At the SOGGA level, AlGa₂InAs₄ (space group Pmm2) (under biaxial strain of +1.6% in the (100) plane) shows a calculated minimum vertical band gap of 0.270 eV.
According to MACE-MPA-0 (machine-learned potential), Au₅Cr (space group Cmmm) (-2.25% biaxial strain in (001), no Poisson relaxation) has a maximum zone-centre phonon frequency ω_max of the modelled cell of 192.2 cm⁻¹, a strain energy per atom of 17.23 meV atom⁻¹ and an average in-plane stress (tensile positive) of -7.391 GPa.
According to PBEsol, Al₂GaP₃ (space group Imm2) has an atomic volume of 20.3 Å^3/atom.
According to PBEsol, Pt₃ZrMg₂ (space group P4/mmm) (remark: doubtful: two programs disagree under PBEsol) has a Hill shear modulus of 49.17 GPa, a modulus of elasticity (Hill average) of 131.7 GPa, a transverse acoustic velocity v_T in polycrystalline form of 1.988 km/s and a Debye temperature derived from elastic moduli of 263.0 K.
At the PBEsol+DMFT level, Pd₂ZrSr (space group P4/mmm) shows a max. long-lived d moment (PM state) of 0.004 μ_B, a maximum equal-time d-shell moment of 0.697 μ_B and a quasiparticle mass enhancement 1/Z of 1.005.
According to PBEsol, Si₂GeC (space group Cm) (remark: doubtful) has a ⟨ρλ⟩ (orientational average) of 9.291 10⁻¹⁶ Ω m².
According to r2SCAN+rVV10, CuNiRuTa (space group P-1) has a calculated E_gap of 0.00 eV.
At the TPSS level, AlGa₂ScN₄ (space group Pmm2) (remark: doubtful: it includes the strain energy of another functional's geometry) shows a formation energy per atom of -0.98 eV atom⁻¹.
According to r2SCAN, V₄NbZr (space group F-43m) (+1% strain along [111], no Poisson relaxation) has an electronic DOS in a window of about ±0.2 eV centered on the Fermi energy of 1.847 states/eV per atom, a strain energy per atom of 0.884 meV atom⁻¹ and a uniaxial stress (tension positive) of 1.550 GPa.
According to PET-OMat-S (machine-learned potential), tungsten trioxide (space group P-42₁m) (under biaxial strain of -1.5% in the (100) plane) (remark: doubtful) has a min. optical phonon freq. at Γ (imag. as negative) of 37.99 cm⁻¹.
At the PBEsol level, AgScF₄ (space group P4/mmm) (remark: without LO-TO splitting) shows a highest phonon wavenumber at q = 0 (without LO–TO splitting) of 452 cm⁻¹.
At the rVV10 level, Sn₄S₃O₃ (space group Cm) (remark: doubtful) shows a reciprocal of the direction-averaged inverse hole effective mass of 1.420 mₑ.
According to MACE-MPA-0 (machine-learned potential), MgBeGe2Sb4 (space group I-4) has a C44 of 19.38 GPa, a Poisson's ratio (Hill) of 0.371, a polycrystalline longitudinal elastic wave velocity v_l of 3.882 km/s, a transverse acoustic velocity v_T in polycrystalline form of 1.758 km/s and a Debye temperature derived from elastic moduli of 192.4 K.
At the mBEEF level, ScRbPH (space group P6₃mc) (remark: doubtful) shows a reciprocal of the direction-averaged inverse hole effective mass of 2.217 mₑ.
According to PBEsol, ZnCuHfMg (space group F-43m) (remark: doubtful: two programs disagree under PBEsol) has a bulk resistivity at room temperature of 13.3 μΩ·cm.
According to PBEsol, ZnAuPd₂ (space group Cmmm) has a calculated E_gap of 0.00 eV.